Calculated properties

crystal	symmetry	case	theory	result
hcp Rh(11-20) slab	P63/mmc	film thickness 9.5 Å	DFT (PBE)	N(E) within ~0.2 eV of EF 1.923 states/eV per atom
AuCuSn2	Imm2	-	r2SCAN meta-GGA	N(E) within ~0.2 eV of EF 0.290 states/eV per atom
TaNbC2	-	(10-10) film, about 8 Å thick, with Ge for the outermost C	DFT (PBEsol)	N(E) within ~0.2 eV of EF 0.751 states/eV per atom
ZrMoN2	P-6m2	(11-20) surface, 6.0 Å film	DFT (PBEsol)	N(E) within ~0.2 eV of EF 0.917 states/eV per atom
Ag3Zn	Pm-3m	(111) surface, 9.2 Å film	DFT (PBEsol)	N(E) within ~0.2 eV of EF 0.424 states/eV per atom
Nb	-	(110) slab, approx. thickness 12 Å, Mn instead of the outermost Nb	DFT (PBEsol)	N(E) within ~0.2 eV of EF 1.226 states/eV per atom; electron spin polarization in an energy window around EF -20.24 %; highest spin moment of any atom 3.478 μB
C54 TiSi2	-	-	DFT (PBE)	N(E) within ~0.2 eV of EF 0.376 states/eV per atom
TiAl4	Immm	(001) surface, 14.0 Å film	DFT-LDA	N(E) within ~0.2 eV of EF 0.839 states/eV per atom